{"compound": "RuRhCo", "space_group": "P3m1", "system": "neutral Rh-on-Ru antisite, 27-atom cell", "method": "HSE", "electronic DOS in a window of about ±0.4 eV centered on the Fermi energy [states/eV per atom]": 0.686, "spin polarisation near the Fermi level [%]": -8.20, "max. atomic spin moment ms [μB]": 2.342}
{"compound": "Ba3LaFe2O9", "space_group": "P-3m1, trigonal", "system": "neutral Ba vacancy (VBa) (12-fold site), 30-atom cell", "method": "HSE", "electronic DOS in a window of about ±0.4 eV centered on the Fermi energy [states/eV per atom]": 0.123, "spin polarisation near the Fermi level [%]": 37.27, "net magnetic moment of the simulation cell (spin only) [μB]": 13.07, "max. atomic spin moment ms [μB]": 3.100}
{"compound": "Hf5In3", "space_group": "P63/mcm", "system": "W substituting for Hf (8-fold site), 1 in 20", "method": "HISS", "electronic DOS in a window of about ±0.4 eV centered on the Fermi energy [states/eV per atom]": 0.508}
{"compound": "Y3Ir2NiAl3", "space_group": "P31m, trigonal", "system": "neutral native Al interstitial (Al_i), 27-atom cell", "method": "MS-B86bl", "electronic DOS in a window of about ±0.4 eV centered on the Fermi energy [states/eV per atom]": 0.534}
{"compound": "Sc3N2", "space_group": "P-3m1", "system": "neutral Sc vacancy (3-fold site), 35-atom cell", "method": "HSE", "electronic DOS in a window of about ±0.4 eV centered on the Fermi energy [states/eV per atom]": 0.224}
{"compound": "PdSn5", "space_group": "Fmmm, orthorhombic", "system": "Co replacing Pd (CoPd), 1 in 4", "method": "BEEF-vdW", "electronic DOS in a window of about ±0.4 eV centered on the Fermi energy [states/eV per atom]": 0.513}
{"compound": "CaYPt2", "space_group": "Fm-3m, cubic", "system": "Al replacing Pt (AlPt), 1 in 16", "method": "MGGAC", "electronic DOS in a window of about ±0.4 eV centered on the Fermi energy [states/eV per atom]": 0.461}
{"compound": "RhCo3Al4", "space_group": "P4/mmm, tetragonal", "system": "Ni replacing Rh (NiRh), 1 in 4", "method": "DFT-LDA", "electronic DOS in a window of about ±0.4 eV centered on the Fermi energy [states/eV per atom]": 0.505, "net magnetic moment of the simulation cell (spin only) [μB]": 0.001, "max. atomic spin moment ms [μB]": 0.000}
{"compound": "FeNi6Ga", "space_group": "P4/mmm, tetragonal", "system": "neutral Ga vacancy (VGa), 32-atom cell", "method": "r²SCAN+rVV10", "electronic DOS in a window of about ±0.4 eV centered on the Fermi energy [states/eV per atom]": 0.609, "spin polarisation near the Fermi level [%]": -47.58, "net magnetic moment of the simulation cell (spin only) [μB]": 26.15, "max. atomic spin moment ms [μB]": 3.208}
{"compound": "MnP-type platinum silicide", "system": "Pd replacing Si (PdSi), 1 in 16", "method": "DFT-LDA", "electronic DOS in a window of about ±0.4 eV centered on the Fermi energy [states/eV per atom]": 0.228}
{"compound": "Ru2Ni5Ge2Si2", "space_group": "P3m1, trigonal", "system": "neutral Ni vacancy (VNi) (next to 3 Ge, 5 Ni, 3 Ru and 3 Si), 33-atom cell", "method": "HSE", "electronic DOS in a window of about ±0.4 eV centered on the Fermi energy [states/eV per atom]": 0.335}
{"compound": "V12Al3Ge", "space_group": "Pmmm, orthorhombic", "system": "neutral vanadium vacancy (Vac_V) (site 3 of 5), 32-atom cell", "method": "optB88-vdW", "electronic DOS in a window of about ±0.4 eV centered on the Fermi energy [states/eV per atom]": 1.336}
{"compound": "δ-Al3Ni2", "system": "Mn replacing Al (MnAl) (6-fold site), 1 in 18", "method": "r²SCAN+rVV10", "electronic DOS in a window of about ±0.4 eV centered on the Fermi energy [states/eV per atom]": 0.301, "spin polarisation near the Fermi level [%]": 2.40, "net magnetic moment of the simulation cell (spin only) [μB]": 4.48, "max. atomic spin moment ms [μB]": 3.838}
{"compound": "YCuIn5", "space_group": "P4/mmm, tetragonal", "system": "neutral In on the Y site (InY), 28-atom cell", "method": "HSEsol", "electronic DOS in a window of about ±0.4 eV centered on the Fermi energy [states/eV per atom]": 0.373}
{"compound": "SnGeSi4", "space_group": "P3m1", "method": "HSEsol", "electronic DOS in a window of about ±0.4 eV centered on the Fermi energy [states/eV per atom]": 0.042}
{"compound": "CaSb3", "space_group": "C2/m, monoclinic", "system": "neutral Sb vacancy (VSb) (5-fold site), 32-atom cell", "method": "r²SCAN", "electronic DOS in a window of about ±0.4 eV centered on the Fermi energy [states/eV per atom]": 0.218}
{"compound": "NbMo3Se6Te2", "space_group": "P1, triclinic", "system": "Br replacing Te (BrTe) (next to 1 Mo and 2 Nb), 1 in 4", "method": "HSE12s", "remark": "doubtful: the average over energy may be far from the value at the Fermi level itself, and can even change the other way", "electronic DOS in a window of about ±0.4 eV centered on the Fermi energy [states/eV per atom]": 0.151}
{"compound": "fcc plutonium dihydride", "system": "neutral Pu vacancy (VPu), 24-atom cell", "method": "GGA-PBEsol", "remark": "not the ground state", "electronic DOS in a window of about ±0.4 eV centered on the Fermi energy [states/eV per atom]": 1.530, "spin polarisation near the Fermi level [%]": 87.99, "net magnetic moment of the simulation cell (spin only) [μB]": 38.15, "max. atomic spin moment ms [μB]": 4.329}
{"compound": "Y7ScSi8", "space_group": "Pmm2, orthorhombic", "system": "middle pair", "method": "r²SCAN+D3(BJ)-ATM", "electronic DOS in a window of about ±0.4 eV centered on the Fermi energy [states/eV per atom]": 0.490, "pair interaction energy E_int (negative values indicate attraction) [eV]": -0.044}
{"compound": "SnGe4Si9", "space_group": "R3m, rhombohedral", "system": "neutral Si vacancy (VSi) (site 8 of 9), 42-atom cell", "method": "OFR2", "electronic DOS in a window of about ±0.4 eV centered on the Fermi energy [states/eV per atom]": 0.129}
{"compound": "HfScZnAl3", "space_group": "R3m, rhombohedral", "method": "HSE", "electronic DOS in a window of about ±0.4 eV centered on the Fermi energy [states/eV per atom]": 0.463}
{"compound": "V3Mo2", "space_group": "R-3m, rhombohedral", "system": "neutral vanadium on the Mo site, 35-atom cell", "method": "r²SCAN+SOC", "electronic DOS in a window of about ±0.4 eV centered on the Fermi energy [states/eV per atom]": 0.984}
{"compound": "RbO8", "space_group": "P4/mmm, tetragonal", "system": "neutral native O interstitial (O_i), 36-atom cell", "method": "r²SCAN+D3(BJ)", "electronic DOS in a window of about ±0.4 eV centered on the Fermi energy [states/eV per atom]": 0.599}
{"compound": "Pd2AuSi4", "space_group": "R-3m, rhombohedral", "system": "neutral Si on the Au site (SiAu), 28-atom cell", "method": "HSEsol", "electronic DOS in a window of about ±0.4 eV centered on the Fermi energy [states/eV per atom]": 0.251}
{"compound": "Ni3Pt3Al2", "space_group": "Fmmm, orthorhombic", "method": "HSE", "remark": "doubtful: the cell isn't fully relaxed", "electronic DOS in a window of about ±0.4 eV centered on the Fermi energy [states/eV per atom]": 0.237, "spin polarisation near the Fermi level [%]": -32.93, "max. atomic spin moment ms [μB]": 0.871, "E_mix (ref. Ni3Al and Pt3Al, both Pm-3m) [meV per atom]": -135.0}
{"compound": "W3Mo3RuIr", "space_group": "R3, rhombohedral", "system": "Pt replacing Ir (PtIr), 1 in 4", "method": "r²SCAN", "electronic DOS in a window of about ±0.4 eV centered on the Fermi energy [states/eV per atom]": 0.955}
{"compound": "Ta2NbRu", "space_group": "Fm-3m", "system": "neutral Ta vacancy, 32-atom cell", "method": "HSE", "electronic DOS in a window of about ±0.4 eV centered on the Fermi energy [states/eV per atom]": 0.598}
{"compound": "ordered AlP0.5As0.5", "space_group": "C2/m, monoclinic", "system": "Si replacing P (SiP), 1 in 12", "method": "GGA-PBEsol", "electronic DOS in a window of about ±0.4 eV centered on the Fermi energy [states/eV per atom]": 0.253}
{"compound": "V13Pd3", "space_group": "Amm2, orthorhombic", "system": "neutral vanadium vacancy (Vac_V) (site 4 of 7), 32-atom cell", "method": "vdW-DF3-opt1", "electronic DOS in a window of about ±0.4 eV centered on the Fermi energy [states/eV per atom]": 1.130}
{"compound": "PdAu9Ag2", "space_group": "P4/mmm, tetragonal", "system": "neutral Au vacancy (VAu) (site 3 of 4), 24-atom cell", "method": "GGA-PBEsol", "electronic DOS in a window of about ±0.4 eV centered on the Fermi energy [states/eV per atom]": 0.298}
{"compound": "CrCoIr2", "space_group": "P4/mmm, tetragonal", "method": "GGA-PBEsol", "electronic DOS in a window of about ±0.4 eV centered on the Fermi energy [states/eV per atom]": 0.925, "spin polarisation near the Fermi level [%]": 35.86, "VRH shear modulus G [GPa]": 210.3, "Young's modulus (Voigt–Reuss–Hill average) [GPa]": 516.0, "max. atomic spin moment ms [μB]": 1.445, "Poisson's ratio νH in the Hill approximation": 0.227}
{"compound": "MgPt2In", "space_group": "P4/mmm, tetragonal", "method": "HSE12s", "electronic DOS in a window of about ±0.4 eV centered on the Fermi energy [states/eV per atom]": 0.237}